monoclinic Sc6Sb2Te3Se (C2/m) | DFT (r2SCAN) | unscreened plasma energy of free electrons 2.62 eV | least unscreened plasma energy over polarisations 2.03 eV | lowest plasmon 16.37 eV | sunlight absorbed by an opaque piece 59 % | daylight through a 10 nm film 48 % | width of hyperbolic range 0.00 eV
hexagonal Y2Ni3Cu (P6_3/mmc) | DFT (r2SCAN) | unscreened plasma energy of free electrons 3.21 eV | least unscreened plasma energy over polarisations 2.85 eV | lowest plasmon 11.07 eV | plasmonic quality −ε1/ε2 at 633 nm 0.30 | sunlight absorbed by an opaque piece 37 % | daylight through a 10 nm film 19 %
orthorhombic TiNiP (Pnma) | DFT (r2SCAN) | unscreened plasma energy of free electrons 2.28 eV | least unscreened plasma energy over polarisations 1.99 eV | sunlight absorbed by an opaque piece 47 % | daylight through a 10 nm film 22 % | mean interband ε2 from 800 to 2500 nm 27
orthorhombic CaAuGaAl (Amm2) | DFT (r2SCAN) | unscreened plasma energy of free electrons 4.56 eV | least unscreened plasma energy over polarisations 4.05 eV | lowest plasmon 13.22 eV | plasmonic quality −ε1/ε2 at 633 nm 0.04 | sunlight absorbed by an opaque piece 41 % | daylight through a 10 nm film 21 %
tetragonal MgAgAu2 (I4/mmm) | DFT (r2SCAN) | unscreened plasma energy of free electrons 8.65 eV | least unscreened plasma energy over polarisations 8.50 eV | plasmonic quality −ε1/ε2 at 633 nm 1.6 | sunlight absorbed by an opaque piece 16 % | daylight through a 10 nm film 32 % | width of hyperbolic range 0.00 eV
tetragonal NiRh3Al4 (P4/mmm) | DFT (r2SCAN) | unscreened plasma energy of free electrons 4.83 eV | least unscreened plasma energy over polarisations 4.17 eV | lowest plasmon 20.01 eV | plasmonic quality −ε1/ε2 at 633 nm 0.10 | sunlight absorbed by an opaque piece 44 % | daylight through a 10 nm film 35 %
orthorhombic Pd4Cu3Sb (Pmma) | DFT (r2SCAN) | unscreened plasma energy of free electrons 4.56 eV | least unscreened plasma energy over polarisations 4.38 eV | plasmonic quality −ε1/ε2 at 633 nm 0.43 | sunlight absorbed by an opaque piece 37 % | daylight through a 10 nm film 29 % | width of hyperbolic range 0.00 eV
tetragonal CaAuZn2Si (I4mm) | DFT (r2SCAN) | unscreened plasma energy of free electrons 5.81 eV | least unscreened plasma energy over polarisations 4.98 eV | lowest plasmon 12.45 eV | sunlight absorbed by an opaque piece 43 % | daylight through a 10 nm film 21 % | width of hyperbolic range 0.00 eV
rhombohedral Mg3Au4Ge (R-3m) | DFT (r2SCAN) | unscreened plasma energy of free electrons 6.44 eV | least unscreened plasma energy over polarisations 5.97 eV | lowest plasmon 11.57 eV | plasmonic quality −ε1/ε2 at 633 nm 0.78 | sunlight absorbed by an opaque piece 23 % | daylight through a 10 nm film 14 %
hexagonal MnAl5 (P-62m) | DFT (r2SCAN) | unscreened plasma energy of free electrons 4.11 eV | lowest plasmon 16.95 eV | plasmonic quality −ε1/ε2 at 633 nm 0.37 | sunlight absorbed by an opaque piece 29 % | daylight through a 10 nm film 9 % | mean interband ε2 from 800 to 2500 nm 70
tetragonal YNi4Zn8 (I4/mmm) | DFT (r2SCAN) | unscreened plasma energy of free electrons 5.15 eV | least unscreened plasma energy over polarisations 4.13 eV | lowest plasmon 13.46 eV | plasmonic quality −ε1/ε2 at 633 nm 0.14 | sunlight absorbed by an opaque piece 35 % | daylight through a 10 nm film 25 %
TaP3 (Imm2) | DFT (r2SCAN) | unscreened plasma energy of free electrons 1.65 eV | least unscreened plasma energy over polarisations 1.09 eV | sunlight absorbed by an opaque piece 55 % | daylight through a 10 nm film 32 % | width of hyperbolic range 0.00 eV | mean interband ε2 from 800 to 2500 nm 14
trigonal Ni2RhTe6 (P-31m) | r2SCAN+rVV10 | unscreened plasma energy of free electrons 4.27 eV | least unscreened plasma energy over polarisations 3.59 eV | lowest plasmon 18.52 eV | plasmonic quality −ε1/ε2 at 633 nm 0.23 | sunlight absorbed by an opaque piece 39 % | daylight through a 10 nm film 22 %
TiTa2C2 (C2/c) | DFT (r2SCAN) | unscreened plasma energy of free electrons 3.77 eV | least unscreened plasma energy over polarisations 2.95 eV | lowest plasmon 22.97 eV | sunlight absorbed by an opaque piece 46 % | daylight through a 10 nm film 24 % | width of hyperbolic range 0.00 eV
Ba6RhPdIn (P312) | DFT (r2SCAN) | unscreened plasma energy of free electrons 1.47 eV | lowest plasmon 8.17 eV | plasmonic quality −ε1/ε2 at 633 nm 0.28 | sunlight absorbed by an opaque piece 52 % | daylight through a 10 nm film 47 % | width of hyperbolic range 0.00 eV
hexagonal Ag6Zn6Ga (P6/mmm) | DFT (r2SCAN) | unscreened plasma energy of free electrons 5.68 eV | least unscreened plasma energy over polarisations 5.58 eV | lowest plasmon 10.13 eV | plasmonic quality −ε1/ε2 at 633 nm 1.1 | sunlight absorbed by an opaque piece 23 % | daylight through a 10 nm film 19 %
tetragonal UNi2B2C (I4/mmm) | DFT (r2SCAN) | unscreened plasma energy of free electrons 2.62 eV | lowest plasmon 18.52 eV | plasmonic quality −ε1/ε2 at 633 nm 0.09 | sunlight absorbed by an opaque piece 42 % | daylight through a 10 nm film 25 % | mean interband ε2 from 800 to 2500 nm 43
tetragonal Ti3MoIr2 (P4/mmm) | DFT (r2SCAN) | unscreened plasma energy of free electrons 3.32 eV | least unscreened plasma energy over polarisations 2.72 eV | lowest plasmon 11.32 eV | plasmonic quality −ε1/ε2 at 633 nm 0.13 | sunlight absorbed by an opaque piece 39 % | daylight through a 10 nm film 17 %
tetragonal Cu2IrGa (P4/mmm) | DFT (r2SCAN) | unscreened plasma energy of free electrons 5.52 eV | least unscreened plasma energy over polarisations 3.50 eV | lowest plasmon 17.79 eV | plasmonic quality −ε1/ε2 at 633 nm 0.41 | sunlight absorbed by an opaque piece 39 % | daylight through a 10 nm film 29 %
CeCrGe3 (P63/mmc) | DFT (r2SCAN) | unscreened plasma energy of free electrons 1.78 eV | least unscreened plasma energy over polarisations 1.11 eV | lowest plasmon 15.82 eV | sunlight absorbed by an opaque piece 46 % | daylight through a 10 nm film 19 % | width of hyperbolic range 0.00 eV
monoclinic CaY5As6 (C2/m) | r2SCAN+rVV10 | unscreened plasma energy of free electrons 2.82 eV | lowest plasmon 10.86 eV | sunlight absorbed by an opaque piece 64 % | daylight through a 10 nm film 50 % | width of hyperbolic range 0.00 eV | mean interband ε2 from 800 to 2500 nm 11
tetragonal Zr8Mn (I4/mmm) | DFT (r2SCAN) | unscreened plasma energy of free electrons 3.48 eV | least unscreened plasma energy over polarisations 3.39 eV | lowest plasmon 16.17 eV | plasmonic quality −ε1/ε2 at 633 nm 0.27 | sunlight absorbed by an opaque piece 36 % | daylight through a 10 nm film 24 %
monoclinic Ca5Au2Sb5 (C2/m) | r2SCAN+rVV10 | unscreened plasma energy of free electrons 2.45 eV | least unscreened plasma energy over polarisations 1.63 eV | lowest plasmon 13.05 eV | sunlight absorbed by an opaque piece 55 % | daylight through a 10 nm film 28 % | width of hyperbolic range 0.14 eV
tetragonal ordered Hf0.5Ti1.5Ru (P4/mmm) | DFT (r2SCAN) | unscreened plasma energy of free electrons 3.90 eV | least unscreened plasma energy over polarisations 3.19 eV | lowest plasmon 9.90 eV | sunlight absorbed by an opaque piece 41 % | daylight through a 10 nm film 17 % | width of hyperbolic range 0.00 eV